## lanthanum yttrium aluminum oxide LaYAl$_{2}$O$_{6}$ in P4/mmm, 1/1 superlattice
G0W0+BSE results
reflectance at 589 nm: 13.12 %
refractive index at 589 nm: 2.136

## ordered NbSe$_{0.5}$S$_{0.5}$ in Pmm2, 2/2 superlattice
DFT-PBEsol results
density of states within about 0.4 eV of the Fermi level: 0.635 states/eV per atom

## Mn2CoIrPt4 in P4/mmm, 1 + 1 superlattice
PET-OMat-S (machine-learned potential) results
bulk modulus: 115 GPa

## magnesium hafnium niobium carbide MgHfNbC in P2/c, 2/2 superlattice
PET-MAD-S 1.6 (machine-learned potential) results
shear modulus (Hill average): 64.32 GPa
Young's modulus (Hill average): 157.7 GPa
Poisson's ratio (Hill average): 0.226
longitudinal speed of sound in a polycrystal: 4.878 km/s
transverse speed of sound in a polycrystal: 2.904 km/s
elastic Debye temperature: 374.1 K

## RbO in Cmce
rSCAN results
median energy of the optical transitions: 10.41 eV

## Ta-Ni-Al-Ga compound TaNi$_{3}$AlGa in Pmmm, 2/2 superlattice
PET-OMat-S (machine-learned potential) results
volume: 12.9 Å³ per atom

## magnesium yttrium copper phosphide MgYCuP$_{2}$ in P3m1
mBJ results
mean electron mass: 0.53 electron masses

## ordered Hf$_{0.5}$Ti$_{0.5}$S$_{2}$ in P$\bar{3}$m1, 3/3 superlattice
HSE06+D3 results
calculated band gap: 1.10 eV